Calculated properties

r²SCAN run on Y7ZrW4N16 (Pm) finished: r²SCAN fraction of the positive part of CTE(300 K) compensated by modes with γi < 0 = 5 %, αV/3 at 300 K (r2SCAN, full QHA) = 6.0 10⁻⁶/K, mean thermal pressure coefficient over 300–1000 K (r2SCAN) = 2.79 MPa/K
r²SCAN run on YZr4N6 (Cmcm) finished: r²SCAN fraction of the positive part of CTE(300 K) compensated by modes with γi < 0 = 0.00 %, αV/3 at 300 K (r2SCAN, full QHA) = 6.9 10⁻⁶/K, mean thermal pressure coefficient over 300–1000 K (r2SCAN) = 4.91 MPa/K